First-principles data

Task: estimate the RPBE result for a vacancy on the Si sublattice in titanium disilicide (TiSi2) (No. 63) (remark: the same calculation in r2SCAN missed its lab check on diffusion in compounds).
Answer: effective energy of formation of the defect at 300 °C, stoichiometric crystal 0.81 eV

Task: estimate the RPBE result for the Si atom adsorbed on the Ni/Si-terminated (111) surface of L1_2 Ni3Si (unreconstructed) (remark: not checked against measurements; uses lower magnetic states in which it wasn't relaxed).
Answer: E_form^eff (T = 300 °C, vs. bulk crystal at exact stoichiometry) 0.81 eV

Task: estimate the RPBE result for the Rh vacancy on the Si-terminated (011) surface of MnP-type RhSi (bulk-truncated surface, most stable termination) (remark: not checked against measurements).
Answer: E_form^eff (T = 300 °C, vs. bulk crystal at exact stoichiometry) 1.30 eV

Task: estimate the RPBE result for Al–vacancy pair on the Zr sublattice in Zr3Al (No. 221) (remark: the same calculation in r2SCAN missed its lab check on diffusion in compounds).
Answer: effective energy of formation of the defect at 300 °C, stoichiometric crystal 2.64 eV

Task: estimate the r2SCAN result for the Cu vacancy on Al-terminated C2/m CuAl(110) (cut: ideal, termination: lowest energy, cell angle β: 125°) (remark: not checked against measurements; its lowest form is Al vacancy plus Al on Cu's site; a lower form of the defect may exist; may depend on the cell's size; this ideal face wouldn't be stable in equilibrium).
Answer: E_form^eff (T = 300 °C, vs. bulk crystal at exact stoichiometry) -0.16 eV

Q: What does PBEsol give for the Al adatom on Al/Y-terminated D019 Al3Y(10-10) (bulk-truncated surface, most stable termination) (remark: not checked against measurements)?
A: The E_form^eff (T = 300 °C, vs. bulk crystal at exact stoichiometry) is 0.31 eV.

Task: estimate the r2SCAN result for a vacancy on the Si sublattice in dihafnium silicide (Hf2Si) (No. 140) (remark: this method missed its lab check on diffusion in compounds).
Answer: effective energy of formation of the defect at 300 °C, stoichiometric crystal 2.70 eV

Task: estimate the RPBE result for a vacancy on the Si sublattice in calcium disilicide (CaSi2) (No. 166) (remark: the same calculation in r2SCAN missed its lab check on diffusion in compounds).
Answer: effective energy of formation of the defect at 300 °C, stoichiometric crystal 0.81 eV

Q: What does RPBE give for Al-Zr divacancy in Al3Zr (I4/mmm) (D023 structure) (remark: the same calculation in r2SCAN missed its lab check on diffusion in compounds)?
A: The effective energy of formation of the defect at 300 °C, stoichiometric crystal is 2.71 eV.

Task: estimate the PBEsol result for Al_ad on Al-terminated NiAl(100) (CsCl type) (bulk-truncated surface, most stable termination) (remark: not checked against measurements; this ideal face wouldn't be stable in equilibrium).
Answer: E_form^eff (T = 300 °C, vs. bulk crystal at exact stoichiometry) 0.51 eV

Q: What does r2SCAN give for a vacancy on the Cu sublattice in Cu3Al (No. 59) (with lattice parameters ordered a < b) (remark: this method missed its lab check on diffusion in compounds)?
A: The effective energy of formation of the defect at 300 °C, stoichiometric crystal is 0.99 eV.

Task: estimate the PBEsol result for a single aluminum adatom on the aluminum/hafnium-terminated (001) face of CrB-structured HfAl (unreconstructed) (remark: not checked against measurements; this ideal face wouldn't be stable in equilibrium).
Answer: E_form^eff (T = 300 °C, vs. bulk crystal at exact stoichiometry) -0.17 eV